Task: estimate the SevenNet-0 (machine-learned potential) result for the (10-10) Mg₂ZnO₃ surface (P-3m1) (10.3 Å film).
Answer: surface energy 2.33 J/m2

Task: estimate the PBE+D3(BJ) result for the (0001) phenacite-type germanium nitride surface (6.2 Å film) (remark: doubtful: it includes the strain energy of another functional's geometry).
Answer: surface energy 2.13 J/m2

Task: estimate the MACE-MPA-0 (machine-learned potential) result for the (010) FeNiSi₂ surface (Pmn2₁) (15.9 Å film).
Answer: surface energy 2.42 J/m2

Task: estimate the SevenNet-l3i5 (machine-learned potential) result for the (11-20) HfZrCN surface (R3m) (9.8 Å film).
Answer: surface energy 2.64 J/m2

Q: What does PET-OMat-S (machine-learned potential) give for the (001) CoCrSi₂ surface (P2₁) (4.5 Å film)?
A: The surface energy is 2.08 J/m2.

Task: estimate the WC result for the (001) FeB-type hafnium monosilicide surface (13.0 Å film) (remark: doubtful: it includes the strain energy of another functional's geometry).
Answer: surface energy 2.62 J/m2

Q: What does PBE give for the (100) CoNiB₂ surface (C2/m) (10.8 Å film) (remark: doubtful: it includes the strain energy of another functional's geometry)?
A: The surface energy is 2.14 J/m2.

Task: estimate the PBEsol result for the (11-20) RuIr surface (R-3m) (9.4 Å film).
Answer: surface energy 3.42 J/m2

Q: What does PBEsol give for the (11-20) anti-CdCl2-type cesium oxide surface (18.6 Å film)?
A: The surface energy is 0.21 J/m2.

Q: What does PET-OMat-S (machine-learned potential) give for the (11-20) WSiC₂ surface (R3m) (9.3 Å film)?
A: The surface energy is 1.91 J/m2.

Task: estimate the vdW-DF-C09 result for the (100) AgIn surface (C2/m) (9.8 Å film).
Answer: surface energy 0.75 J/m2

Task: estimate the PBEsol result for the (010) surface of TaWMo2 (Cmm2) (9.1 Å film) (remark: doubtful: it includes the strain energy of another functional's geometry).
Answer: surface energy 3.17 J/m2

Task: estimate the r2SCAN result for the (10-10) tungsten mononitride surface (P6₃mc) (7.6 Å film) (remark: doubtful: it includes the strain energy of another functional's geometry).
Answer: surface energy 1.42 J/m2

Task: estimate the PW91 result for the (001) tungsten digermanide surface (I4/mmm) (16.4 Å film) (remark: doubtful: it includes the strain energy of another functional's geometry).
Answer: surface energy 1.40 J/m2

Q: What does SevenNet-0 (machine-learned potential) give for the (11-20) ferroelectric lithium tantalate surface (R3c) (5.1 Å film)?
A: The surface energy is 0.94 J/m2.

Q: What does PET-OMat-S (machine-learned potential) give for the (11-20) ordered AlAs₀.₅Sb₀.₅ surface (P3m1) (6.3 Å film)?
A: The surface energy is 0.52 J/m2.

Q: What does PBE give for the (100) Fe₂CoNi surface (Imm2) (4.9 Å film)?
A: The surface energy is 2.17 J/m2.

Q: What does PBEsol give for the (010) NbMo surface (Cmmm) (9.1 Å film)?
A: The surface energy is 2.71 J/m2.

Task: estimate the r2SCAN result for the (110) rock-salt lanthanum monotelluride surface (Fm-3m) (13.6 Å film).
Answer: surface energy 0.74 J/m2

Q: What does PBEsol give for the (100) tantalum arsenide surface (I4₁md) (3.5 Å film) (remark: doubtful: it includes the strain energy of another functional's geometry)?
A: The surface energy is 1.92 J/m2.

Q: What does PBE give for the (11-20) surface of ScAlO3 (R-3) (10.2 Å film)?
A: The surface energy is 1.40 J/m2.

Task: estimate the r2SCAN result for the (100) RhCuAl₄ surface (I422) (12.1 Å film) (remark: doubtful: it includes the strain energy of another functional's geometry).
Answer: surface energy 1.60 J/m2

Q: What does PBE give for the (100) Zn₃O₂S surface (Imm2) (6.9 Å film)?
A: The surface energy is 0.50 J/m2.

Task: estimate the PBEsol result for the (100) zirconium germanate surface (Cmmm) (9.8 Å film).
Answer: surface energy 1.01 J/m2